We ran HSE06 on a neutral N vacancy (site 6 of 8) in In6GaAlN8 in Pm (32-atom cell, from the pure elements) (remark: doubtful: it includes the strain energy of another functional's geometry) and found that its ΔE$_f$ is 1.74 eV.

When a neutral Cu vacancy (V$_{Cu}$) (next to 4 Co, 6 Cu and 2 Pt) in orthorhombic Cu$_5$PtCo$_2$ in Cmmm, orthorhombic (32 atoms per supercell, pure elements as reference) is calculated with PBEsol, the ΔE$_f$ is 1.46 eV.